Calculated properties

compound; system; functional; remark; initial-state O 1s core-level shift (CLS) from the mean O binding energy in the defect-free film [eV]; initial-state O 1s core-level shift (CLS) from the same atom's binding energy in the pristine structure [eV]
amorphous-phase InGaZnO₄; "O atom (bonded to 2 Ga and 2 Zn; 3.74 Å from the defect) at an O vacancy holding one H (charge +1; as H on metal; the missing O was bonded to 1 In, 1 Ga and 1 Zn; nearest metals Ga at 2.0 Å, In at 2.3 Å, Zn at 2.5 Å, Ga at 2.8 Å and Ga at 3.2 Å)"; r²SCAN; "not checked against measurements; a learned potential made the glass; without the cell's charged background, about 0.2 eV higher per unit of positive charge; with the core hole its sign may differ"; -0.08; 0.07